## gas-phase dissociation Ga(OH)(Me-amd)2 → Ga(Me-amd)2 + OH, Me-amd: N,N'-dimethylacetamidinato
PBE0-D3(BJ)//ωB97X-D3(BJ) results
remark: not checked against measurements
0 K bond dissociation energy: 4.44 eV

## gas-phase dissociation SiMe3(NEtMe) → SiMe2(NEtMe) + CH3
CCSD(T)//ωB97X-D3(BJ) results
remark: not checked against measurements
0 K bond dissociation energy: 3.85 eV

## gas-phase dissociation TiCpF2 → TiF2 + Cp
CCSD(T)//ωB97X-D3(BJ) results
remark: not checked against measurements
0 K bond dissociation energy: 4.38 eV

## vapor-phase elimination of atomic Cl from WF2Cl4 to give WF2Cl3
CCSD(T)//ωB97X-D3(BJ) results
remark: not checked against measurements; some of this molecule's thresholds have a large triples correction
0 K bond dissociation energy: 2.35 eV

## the gas-phase dissociation Hf(NMe2)3(OAc) → Hf(NMe2)3 + OAc
ωB97M-V//ωB97X-D3(BJ) results
remark: not checked against measurements
0 K bond dissociation energy: 6.03 eV

## the gas-phase dissociation MgH(NEt2) → MgH + NEt2
r2SCAN-D4//ωB97X-D3(BJ) results
remark: not checked against measurements
0 K bond dissociation energy: 2.79 eV

## Sb(tBu)Cl2(g) → SbCl2(g) + tBu(g)
ωB97M-V//ωB97X-D3(BJ) results
remark: not checked against measurements
0 K bond dissociation energy: 2.24 eV

## gas-phase dissociation Zn(dmp)2 → Zn(dmp) + dmp, dmp: 3-dimethylaminopropyl
r2SCAN-D4//ωB97X-D3(BJ) results
remark: not checked against measurements
0 K bond dissociation energy: 3.08 eV

## gas-phase dissociation AsCl2(hmds) → AsCl(hmds) + Cl, hmds: bis(trimethylsilyl)amido
r2SCAN-D4//ωB97X-D3(BJ) results
remark: not checked against measurements
0 K bond dissociation energy: 3.21 eV

## MnCl(CO)3 → MnCl(CO)2 + CO (gas phase)
CCSD(T)//ωB97X-D3(BJ) results
remark: not checked against measurements; some of this molecule's thresholds have a large triples correction
0 K bond dissociation energy: 1.26 eV

## gas-phase dissociation MgPhCl → MgPh + Cl
r2SCAN-D4//ωB97X-D3(BJ) results
remark: not checked against measurements
0 K bond dissociation energy: 4.78 eV

## gas-phase dissociation Si(NMe2)2(OMe) → Si(NMe2)(OMe) + NMe2
CCSD(T)//ωB97X-D3(BJ) results
remark: not checked against measurements
0 K bond dissociation energy: 1.89 eV

## gas-phase dissociation Rh(iPr-amd)(C2H4) → Rh(C2H4) + iPr-amd, iPr-amd: N,N'-diisopropylacetamidinato
B2GP-PLYP-D3(BJ)//ωB97X-D3(BJ) results
remark: not checked against measurements
0 K bond dissociation energy: 3.45 eV

## gas-phase dissociation MnCp(C2Me2)(CO) → MnCp(C2Me2) + CO, C2Me2: 2-butyne
B2GP-PLYP-D3(BJ)//ωB97X-D3(BJ) results
remark: not checked against measurements; a ground state's spin is unsure; spin-contaminated
0 K bond dissociation energy: 0.57 eV

## gas-phase dissociation RhCp(NCMe) → RhCp + MeCN, NCMe: acetonitrile
PBE0-D3(BJ)//ωB97X-D3(BJ) results
remark: not checked against measurements
0 K bond dissociation energy: 1.59 eV

## gas-phase dissociation MnCp(CO)(CNMe) → Mn(CO)(CNMe) + Cp, CNMe: methyl isocyanide
r2SCAN-D4//ωB97X-D3(BJ) results
remark: not checked against measurements; a ground state's spin is unsure
0 K bond dissociation energy: 3.46 eV

## gas-phase dissociation Hf(NMe2)3(OSiH3) → Hf(NMe2)3 + SiH3O
B2GP-PLYP-D3(BJ)//ωB97X-D3(BJ) results
remark: not checked against measurements
0 K bond dissociation energy: 6.32 eV

## gas-phase dissociation P(SiMe3)Cl2 → P(SiMe3)Cl + Cl
PBE0-D3(BJ)//ωB97X-D3(BJ) results
remark: not checked against measurements
0 K bond dissociation energy: 3.37 eV

## gas-phase dissociation SiCl3(NEtMe) → SiCl3 + NEtMe
CCSD(T)//ωB97X-D3(BJ) results
remark: not checked against measurements
0 K bond dissociation energy: 4.25 eV

## gas-phase dissociation Se(NEt2)(OH) → Se(NEt2) + OH
B2GP-PLYP-D3(BJ)//ωB97X-D3(BJ) results
remark: not checked against measurements
0 K bond dissociation energy: 2.49 eV

## gas-phase dissociation In(iPr)2 → In(iPr) + iPr
CCSD(T)//ωB97X-D3(BJ) results
remark: not checked against measurements
0 K bond dissociation energy: 0.78 eV

## the gas-phase dissociation YEt2(OH) → YEt2 + OH
r2SCAN-D4//ωB97X-D3(BJ) results
remark: not checked against measurements
0 K bond dissociation energy: 5.38 eV

## gas-phase dissociation PtCl2(tmeda) → PtCl(tmeda) + Cl, tmeda: tetramethylethylenediamine
B2GP-PLYP-D3(BJ)//ωB97X-D3(BJ) results
remark: not checked against measurements
0 K bond dissociation energy: 4.06 eV

## gas-phase dissociation SbH2(NHtBu) → SbH2 + NHtBu
r2SCAN-D4//ωB97X-D3(BJ) results
remark: not checked against measurements
0 K bond dissociation energy: 2.10 eV